Calculated properties

r2SCAN meta-GGA gives Ga2Pd9Ta in I4/mmm (ordering with I4/mmm symmetry, 56% of pairs unlike) a mass density of 11.91 g/cc, an average nearest-neighbour interatomic distance of 2.721 Å, a lattice constant a of 5.534 Å and a lattice constant c of 23.28 Å.
HSE06+D3(BJ) predicts that InSiTe3 in P-31m (+4.5% shear strain between [11-20] and [1-100]) has a photon energy at which the absorption coefficient reaches 10 μm⁻¹ of 1.834 eV, a reflectance at 589 nm of 37.22 %, a refractive index at a wavelength of 589 nm of 3.904, an optical constant k at λ = 589 nm of 0.907, a refractive index at a wavelength of 193 nm of 1.693 and an optical constant k at λ = 193 nm of 2.563.
DFT-LDA gives Ag2Mn2AsS6 in C2/m (spin-paired calculation) a N(E) within ~0.4 eV of E_F of 0.531 states/eV per atom.
r2SCAN meta-GGA predicts that Ag2CaS2 in P-3m1 (pressurized to 20 GPa) has an electron band mass of 0.24 m_0.
r2SCAN meta-GGA predicts that Cr2V3C2N3 in R3m (remark: doubtful) has a N(E) within ~0.2 eV of E_F of 0.483 states/eV per atom, a spin polarization near the Fermi level of 9.27 % and a largest atomic spin magnetic moment of 2.688 μ_B.
In experiments on unstrained B (β-rhombohedral, R-3m), the electron mass is 4.5 m_e. TASK gives α-B in R-3m ([11-20] axis strained uniaxially by +0.8%) an electron band mass of 0.54 m_0.
HSE12 predicts that Sn2LiCl5 in P1 (+3% biaxial strain parallel to (001)) has a calculated E_g (direct) of 3.541 eV.
LAK predicts that Ba2Pt4GeSb3 in P-4m2 (remark: doubtful: it includes the strain energy of another functional's geometry) has a ΔH_f of -0.83 eV/atom.
HSE06+D3 predicts that XeF4 in I4/m (pressurized to 2 GPa) has a calculated E_g (direct) of 5.204 eV.
MACE-MPA-0 (machine-learned potential) predicts that MgCdY6In4 in P4/mmm has a lowest zone-center optical phonon frequency (negative if imaginary) of 36.91 cm⁻¹.
r2SCAN meta-GGA predicts that Bi4Ca4O8IBr3 in Cm (-0.5% biaxial strain parallel to (010)) has a lattice constant a of 11.32 Å, a lattice constant b of 11.25 Å, a lattice constant c of 6.947 Å, a mass density of 6.106 g/cc, an average nearest-neighbour interatomic distance of 2.480 Å and a shortest Ca–neighbor distance in the first coordination shell of 2.318 Å.
r2SCAN+rVV10 gives Pb4PdPtBa2 in Amm2 (remark: doubtful: it includes the strain energy of another functional's geometry) a ΔH_f of -0.66 eV/atom.
r2SCAN+D4 gives C2H6Hg2O6S2 in C2/c (pressurized to 6 GPa) an electron band mass of 0.71 m_0.
r2SCAN+D3(BJ) gives anti-rutile Ti2N ([001] axis strained uniaxially by -1.5%) a N(E) within ~0.2 eV of E_F of 0.439 states/eV per atom, a strain energy of 3.776 meV atom⁻¹ and a tension-positive uniaxial stress of -6.773 GPa.
r2SCAN meta-GGA gives Mg3Au4Co in I4/mmm a ΔH_f of -0.36 eV/atom.
sX-LDA predicts that Al2CaSrO5 in Cm has a photon energy at which the absorption coefficient reaches 10 μm⁻¹ of 6.222 eV, a reflectance at 589 nm of 8.766 %, a refractive index at a wavelength of 589 nm of 1.841, an optical constant k at λ = 589 nm of 0.000, a refractive index at a wavelength of 193 nm of 2.194 and an optical constant k at λ = 193 nm of 0.197.
DFT (PBEsol) gives Ag4MgP2 in P4_2/mnm a ΔH_f of -0.05 eV/atom.
r2SCAN meta-GGA gives Al3Cu3Ni3NbTi2 in Imm2 (pressurized to 20 GPa) a volume of 11.9 Å3/atom.
DFT (PBEsol) predicts that rutile WO2 has a calculated energy gap of 0.00 eV.
HSE12s gives KHgF3 in Pm-3m a calculated E_g (direct) of 5.901 eV, a shear modulus (VRH average) of 15.12 GPa, a Hill-averaged Young's modulus of 41.82 GPa, a stiffness matrix element C11 of 100.3 GPa, a stiffness matrix element C12 of 39.35 GPa and a stiffness matrix element C44 of 9.06 GPa.
HSE06 hybrid DFT predicts that Au6TiZr2Hf3 in Cmm2 has a N(E) within ~0.4 eV of E_F of 0.400 states/eV per atom.
HSE06 hybrid DFT predicts that Ac2O3 in P-3m1 (-2% biaxial strain parallel to (0001)) has a calculated energy gap of 4.93 eV.
SOGGA11 gives ZnSnPb5Se7 in R3m a volume of 26.5 Å3/atom.
TM gives Co7Rh in I4/mmm a calculated energy gap of 0.00 eV.
SOGGA11 gives ZnRu3Ge2 in P4/mmm (pressurized to 9 GPa) a N(E) within ~0.2 eV of E_F of 0.693 states/eV per atom.
PET-MAD-S 1.6 (machine-learned potential) gives V2NbGe in Ama2 (remark: without LO-TO splitting) an ω_max(Γ) of 295 cm⁻¹.
r2SCAN meta-GGA gives CoIr2Zr4 in R-3m (-2% biaxial strain parallel to (0001)) a N(E) within ~0.2 eV of E_F of 0.526 states/eV per atom, a spin polarization near the Fermi level of 28.03 % and a largest atomic spin magnetic moment of 1.460 μ_B.
r2SCAN meta-GGA gives BiZnAg in C2/m (+1.2% biaxial strain parallel to (010)) a lattice constant a of 8.210 Å, a lattice constant b of 4.550 Å, a lattice constant c of 8.236 Å, a mass density of 9.162 g/cc, an average nearest-neighbour interatomic distance of 2.751 Å and a shortest Bi–neighbor distance in the first coordination shell of 2.873 Å.
r2SCAN meta-GGA predicts that GaIn4Sc5 in P4/mmm has a volume of 21.6 Å3/atom.
DFT (PBEsol) predicts that Rh3TiZr2 in Immm has a N(E) within ~0.2 eV of E_F of 0.490 states/eV per atom.
PET-OMAD-S+D3(BJ) (machine-learned potential) gives AlIn5As2P4 in P1 (under biaxial strain of +1% in the (010) plane, other dimensions fixed) a strain energy of 2.307 meV atom⁻¹ and a mean in-plane normal stress in the tension-positive convention of 1.467 GPa.
RPA@r2SCAN predicts that InSeBr in P3m1 has a ΔH_f of -0.85 eV/atom.